compound; case; method; remark; initial-state ΔBE(O 1s) vs. the O mean in the defect-free film [eV]; initial-state oxygen 1s core-electron binding energy minus that of the same atom without the defect [eV]
amorphous In-Ga-Zn-O (In:Ga:Zn = 4:2:3); "O atom (bonded to 1 In, 2 Ga and 1 Zn; 3.42 Å from the defect) at an O vacancy holding one H (charge +1; as H on metal; the missing O was bonded to 2 In and 1 Ga; nearest metals Ga at 1.6 Å, In at 2.1 Å, In at 2.9 Å, In at 3.1 Å and Ga at 3.2 Å)"; r²SCAN; "not checked against measurements; a learned potential made the glass; without the cell's charged background, about 0.2 eV higher per unit of positive charge; with the core hole its sign may differ"; 0.11; -0.04
amorphous In-Ga-Zn-O (In:Ga:Zn = 2:1:1); "O atom (bonded to 1 In, 2 Ga and 1 Zn; 2.75 Å from the defect) at an O vacancy (charge 0; the missing O was bonded to 2 In and 1 Ga; nearest metals Ga at 1.6 Å, In at 1.9 Å, In at 2.6 Å, Zn at 2.7 Å and Zn at 2.9 Å)"; r²SCAN; "not checked against measurements; a learned potential made the glass; with the core hole its sign may differ"; 0.64; -0.04
amorphous InGaZnO4; "O atom (bonded to 1 In, 1 Ga and 2 Zn; 3.39 Å from the defect) at an O vacancy holding one H (charge +1; as H on metal; the missing O was bonded to 1 In, 1 Ga and 1 Zn; nearest metals Ga at 1.7 Å, Zn at 2.1 Å, In at 2.3 Å, Zn at 2.8 Å and Zn at 3.0 Å)"; r²SCAN; "not checked against measurements; a learned potential made the glass; without the cell's charged background, about 0.2 eV higher per unit of positive charge; with the core hole its sign may differ"; 0.38; 0.12
amorphous In-Ga-Zn-O (In:Ga:Zn = 1:1:2); "O atom (bonded to 1 In, 1 Ga and 1 Zn; 2.95 Å from the defect) at interstitial H (charge -1; as a hydroxyl; nearest metals Ga at 2.4 Å, In at 2.7 Å, In at 2.8 Å, Zn at 3.0 Å and In at 3.0 Å)"; r²SCAN; "not checked against measurements; a learned potential made the glass; it may ionize in a larger cell; metals trap two of the electrons, and in HSE06 such forms are almost never as stable as charge +1; includes a lasting rearrangement of the glass; without the cell's charged background, about 0.2 eV higher per unit of positive charge; with the core hole its sign may differ"; -0.41; 0.15
amorphous In-Ga-Zn-O (In:Ga:Zn = 3:1:1); "O atom (bonded to 3 In; 3.25 Å from the defect) at an O vacancy (charge 0; the missing O was bonded to 2 In and 1 Ga; nearest metals Ga at 1.6 Å, In at 1.9 Å, In at 2.6 Å, In at 3.5 Å and In at 3.7 Å)"; r²SCAN; "not checked against measurements; a learned potential made the glass; it may ionize in a larger cell; with the core hole its sign may differ"; 0.19; 0.22
amorphous In-Ga-Zn oxide (In:Ga:Zn = 1:3:6); "O atom (bonded to 1 Ga and 2 Zn; 2.66 Å from the defect) at interstitial H (charge -1; as H on metal; nearest metals Zn at 1.7 Å, Zn at 1.7 Å, Ga at 2.6 Å, Zn at 2.7 Å and Ga at 3.0 Å)"; r²SCAN; "not checked against measurements; a learned potential made the glass; usually not the lowest form at this charge; without the cell's charged background, about 0.2 eV higher per unit of positive charge; with the core hole its sign may differ"; -0.47; -0.35
amorphous In-Ga-Zn-O (In:Ga:Zn = 3:1:2); "O atom (bonded to 3 In and 1 Zn; 3.78 Å from the defect) at an O vacancy (charge 0; the missing O was bonded to 2 In, 1 Ga and 1 Zn; nearest metals In at 1.5 Å, In at 1.7 Å, Ga at 2.3 Å, Zn at 2.9 Å and Ga at 3.4 Å)"; r²SCAN; "not checked against measurements; a learned potential made the glass; includes a lasting rearrangement of the glass; with the core hole its sign may differ"; -0.02; -0.15
amorphous In-Ga-Zn-O (In:Ga:Zn = 1:1:4); "O atom (bonded to 4 Zn; 2.82 Å from the defect) at an O vacancy holding one H (charge -1; as H on metal; the missing O was bonded to 4 Zn; nearest metals Zn at 1.1 Å, Zn at 1.6 Å, Zn at 2.2 Å, Zn at 3.2 Å and Zn at 3.3 Å)"; r²SCAN; "not checked against measurements; a learned potential made the glass; metals trap two of the electrons, and in HSE06 such forms are almost never as stable as charge +1; includes a lasting rearrangement of the glass; without the cell's charged background, about 0.2 eV higher per unit of positive charge; with the core hole its sign may differ"; -0.24; -0.28
amorphous In-Ga-Zn-O (In:Ga:Zn = 10:1:1); "O atom (bonded to 3 In and 1 Zn; 3.95 Å from the defect) at an O vacancy (charge 0; the missing O was bonded to 2 In and 1 Zn; nearest metals In at 1.7 Å, In at 1.9 Å, Zn at 2.1 Å, In at 3.4 Å and In at 3.5 Å)"; r²SCAN; "not checked against measurements; a learned potential made the glass; it may ionize in a larger cell; with the core hole its sign may differ"; 0.37; 0.16
amorphous In-Ga oxide (In:Ga = 3:1); "O atom (bonded to 4 In; 2.82 Å from the defect) at interstitial H (charge +1; as a hydroxyl; nearest metals In at 2.5 Å, In at 2.7 Å, In at 2.7 Å, In at 2.9 Å and In at 3.0 Å)"; r²SCAN; "not checked against measurements; a learned potential made the glass; includes a lasting rearrangement of the glass; without the cell's charged background, about 0.2 eV higher per unit of positive charge; with the core hole its sign may differ"; 0.33; -0.13
amorphous In-Ga-Zn-O (In:Ga:Zn = 5:1:3); "O atom (bonded to 3 In and 1 Zn; 2.91 Å from the defect) at interstitial H (charge +1; as a hydroxyl; nearest metals In at 2.5 Å, In at 2.5 Å, In at 3.0 Å, In at 3.0 Å and In at 3.0 Å)"; r²SCAN; "not checked against measurements; a learned potential made the glass; without the cell's charged background, about 0.2 eV higher per unit of positive charge; with the core hole its sign may differ"; 0.08; -0.11